An O atom (bonded to 2 In and 2 Zn at 2.00 to 2.21 Å) in amorphous In-Ga-Zn oxide (In:Ga:Zn = 2:3:1) (defect-free, quenched sample 5) was studied in r²SCAN (remark: such values missed their lab check; a learned potential made the glass), where its ¹⁷O quadrupole coupling constant (C_Q) equals 2.05 MHz and its electric-field-gradient (EFG) asymmetry η equals 0.36.
An O atom (bonded to 2 In and 2 Zn at 1.93 to 2.22 Å) in a-In–Ga–Zn–O with cation ratio In:Ga:Zn = 3:2:1 (defect-free, quenched sample 4) was studied in r²SCAN (remark: such values missed their lab check; a learned potential made the glass), where its ¹⁷O quadrupole coupling constant (C_Q) equals 2.53 MHz and its electric-field-gradient (EFG) asymmetry η equals 0.45.
Within r²SCAN, an O atom (bonded to 1 Ga and 2 Zn; 3.85 Å from the defect) at an O vacancy holding one H (charge -1; as H on metal; the missing O was bonded to 1 Ga and 3 Zn; nearest metals Zn at 1.8 Å, Zn at 1.9 Å, Ga at 2.3 Å, Zn at 2.4 Å and Zn at 3.3 Å) in amorphous Ga-Zn oxide (Ga:Zn = 1:2) (remark: such values missed their lab check; a learned potential made the glass; metals trap two of the electrons, and in HSE06 such forms are almost never as stable as charge +1; includes a lasting rearrangement of the glass) is found to have a ¹⁷O quadrupole coupling constant (C_Q) of 4.47 MHz and an electric-field-gradient (EFG) asymmetry η of 0.80.
An O atom (bonded to 1 In and 3 Zn; 2.76 Å from the defect) at an O vacancy holding one H (charge +1; as H on metal; the missing O was bonded to 2 In and 2 Zn; nearest metals Zn at 1.9 Å, In at 2.1 Å, In at 2.2 Å, Zn at 2.7 Å and Zn at 3.4 Å) in In-Zn-O in the amorphous phase (In:Zn at. ratio 1:2) was studied in HSE06 on r2SCAN geometries (remark: such values missed their lab check; a learned potential made the glass; includes a lasting rearrangement of the glass; the sign means little, as η is near 1), where its ¹⁷O quadrupole coupling constant (C_Q) equals -1.60 MHz.